Calculated properties

[r²SCAN] chlorine incorporated in place of oxygen in the amorphous InGaZnO₄ network, charge +1, as a chloride ion, with Cl bonded to Zn at 2.29 Å, Zn at 2.59 Å, Zn at 2.59 Å (remark: a learned potential made the glass): highest harmonic frequency from a partial Hessian of the defect atoms only = 297 1/cm, Bader charge on that Cl atom = -0.68 e